* hcp Ru bicrystal boundary of symmetric tilt type, GB plane (10$\bar{1}$4), tilt axis [1$\bar{2}$10]: r2SCAN + Landauer transport (remark: this method missed its lab check; may not be converged) area-normalized resistance 0.507 fΩ m², mean electron reflectivity 47.0 %, Landauer–Büttiker conductance per unit area 0.9280 ×10¹⁵ S/m²
* Al(C2H5)Br2 adsorbed on Al-terminated γ-TiAl(110): r2SCAN+rVV10//rev-vdW-DF2 (remark: the same calculation in rev-vdW-DF2 missed its lab check; the slab's lower magnetic state isn't used) adsorption energy ΔE$_{ads}$ (exothermic negative) -1.99 eV, formation energy relative to Al(s), HBr(g), CH$_4$(g) and H$_2$(g) -2.66 eV
* aqueous cleavage of the Si-O bond of Si(CH3)2-O in the ring Si(CH3)2O(SiH2O)2 (a cluster model of a low-k organosilicate) by HF, microsolvated by 3 extra waters, 1 mol/L etchant, associative route: PBE0-D3(BJ)/SMD//B3LYP-D4 (remark: this method missed its lab check) free energy of the pre-reaction complex with respect to the isolated reactants at 25 °C 29.7 kJ/mol, Gibbs energy of the addition intermediate at 25 °C measured from the isolated reactants 92.1 kJ/mol, free energy of the product complex with respect to the isolated reactants at 25 °C 5.3 kJ/mol
* an isolated pair of neutral Br and Xe atoms, lowest electronic state found, spin-unrestricted: scalar-relativistic r2SCAN number of unpaired electrons (n$_α$ − n$_β$) at r = 1.3 Å 1, number of unpaired electrons (n$_α$ − n$_β$) at r = 1.4 Å 1, number of unpaired electrons (n$_α$ − n$_β$) at r = 1.5 Å 1, number of unpaired electrons (n$_α$ − n$_β$) at r = 1.6 Å 1, number of unpaired electrons (n$_α$ − n$_β$) at r = 1.8 Å 1, number of unpaired electrons (n$_α$ − n$_β$) at r = 2 Å 1
* hydroxylated monoclinic HfO$_2$ ($\bar{1}$11) facet with 2.3 terminal OH and 2.3 μ-OH groups per nm², surface O atom (bonded to Hf, and to Hf of the adsorbate; accepting an H bond from O; level with the adsorbate-free surface's top heavy atom) beside the adsorbed product of the step O-Hf(NMe2)3* + H2O → O-Hf(NMe2)2(OH)* + HNMe2 (earlier: Hf(NMe2)4 binds at O-H and loses NMe2 as HNMe2), adsorption density 0.76 nm⁻²: HSE06 ΔSCF on r2SCAN+rVV10 geometries (remark: its lab check passed, but had no case like this; the product may have lower forms) O 1s binding energy (referenced to the vacuum level of the adsorbate-free surface, calibrated to one measured line) 534.94 eV, ΔE$_B$(O 1s) relative to the substrate line -0.25 eV
* wurtzite GaN with In on 33.3% of the cation sites, (0001) film at -1% biaxial strain, one quasi-random Ga32In16N48 cell, lowest unconstrained path found for polarization reversal in 48 formula units: HSE06 on r2SCAN+rVV10 geometries (remark: not checked against measurements) barrier height for polarization switching 104.2 meV per formula unit
* tetragonal Al$_3$Ti (I4/mmm), Ru$_\text{Al}$ defect, Wyckoff position 2b (Al), D0_22 phase: r2SCAN ΔV$_{rel}$, 256-site supercell -2.4 Å^3, minimum interatomic distance between the defect atom and Ti 2.72 angstrom, net atomic charge of the Ru defect atom from Bader analysis -2.05 e
* silicon (001) (clean, 2x1 reconstruction), band of the Ge-Si stretch of SiH bonded to two Cl and Ge (mixed with the skeletal bend at SiH bonded to two Cl and Ge; one mode per cell) at the reacting site after the step SiH2Cl2(g) → SiHCl2* + H* (at neighbouring atoms of two dimers in one row (bare Ge and bare Ge)), 2.4 nm² surface cell: r2SCAN+rVV10 (remark: not checked against measurements; this method's intensities are noisy on Si and Ge, and weak ones by twofold or more; the product may have lower forms) IR band intensity per simulation cell (electric field along the surface normal) 0.5 km/mol
* clean (111) facet of Cu$_2$O, ordered monolayer of the alcohol C10H5F17O (R-OH → RO* + H*, R = 1H,1H,2H,2H-perfluorodecyl, H* on a surface anion), 1.61 molecules/nm², 1 per cell: optB88-vdW on rev-vdW-DF2 geometries (remark: not checked against measurements; a non-stoichiometric surface may be more stable; protons moved, so the layer isn't quite the equation's product; includes a rearrangement of the surface; the reference surface relaxed to a lower form) monolayer formation energy per molecule from the uncoated substrate and the vapor (negative values favorable) -2.24 eV
* amorphous indium gallium oxide with an atomic In:Ga ratio of 1:2, In atom (neighbours O at 2.11, 2.13, 2.15 and 2.19 Å; H at 1.83 Å; nearest metal Ga at 3.09 Å; 1.83 Å from the defect) at an O vacancy holding one H (charge +1; as H on metal; the missing O was bonded to 1 In and 3 Ga; nearest metals Ga at 2.1 Å, Ga at 2.1 Å, In at 2.2 Å, Ga at 2.4 Å and Ga at 3.2 Å): r2SCAN (remark: such values missed their lab check, which had only other elements; a learned potential made the glass) indium-115 quadrupolar coupling C_Q 276 MHz, EFG asymmetry parameter η 0.33
* cubic TiN (Fm$\bar{3}$m), chlorine trapped by the nitrogen vacancy, Cl coordinated by 6 Ti and 12 N, vacancy formation energy included, Cl referenced to Cl$_2$ gas and removed N to elemental N: RPBE on rescaled r2SCAN geometries (remark: not checked against measurements) energy of solution ΔE$_{sol}$ (ZPE not included) 4.06 eV, energy of solution corrected for zero-point vibrations using r2SCAN frequencies 4.11 eV
* water-solvated [Ta(CHO$_2$)(OH)$_4$(H$_2$O)] complex, distorted octahedral, singlet, ligand bound by 1 carboxyl O; ligand, in any protonation state: formate: B3LYP-D4/C-PCM with no outer waters bond length r(O-H) at the H bearing the most positive charge 0.971 angstrom, ZPE 261.3 kJ/mol, coordination number of Ta 6
* vapor-phase elimination of atomic O from NiOCl to give NiCl: B2GP-PLYP-D3(BJ)//ωB97X-D3(BJ) (remark: not checked against measurements; spin-contaminated; an electronic state is unsure) BDE(0 K) 3.62 eV
* the gas-phase dissociative electron attachment e⁻ + ZnMe(OEt) → ZnMe⁻ + OEt: ωB97M-V//ωB97X-D3(BJ) (remark: not checked against measurements; a structure keeps a stray imaginary mode) thermodynamic energy threshold E$_{thr}$ at 0 K 2.86 eV
* a free-standing (110) film of 8 cation layers cut from polar orthorhombic (Pca21) ZrO2, polar axis c, with 4 H2O taken up on each face per 37 Å² cell: r2SCAN on r2SCAN+rVV10 geometries (remark: not checked against measurements) E$_{form}$ from bulk monoclinic P21/c and free molecular H$_2$O at 0 K -140.9 meV per cation, parent-crystal ΔE vs. bulk monoclinic (P21/c) 50.0 meV per cation
* bare (101) surface of anatase TiO$_2$, Cl atom (in Cl3MoO; bonded to Mo, and to Ti of the surface) of reacted MoOCl4 (split into Cl3MoO (on O and Ti) and Cl (on Ti)), adsorption density 0.86 nm⁻²: r2SCAN on r2SCAN+rVV10 geometries (remark: other products may be lower) Bader atomic charge q(Cl) in the electronic ground state -0.57 e, atoms-in-molecules (AIM) charge on Cl with the core vacancy present and its charge counted 0.05 e, extra electrons in the adsorbate's Bader volumes with the core hole relative to the ground state (overestimate of charge transfer) 0.21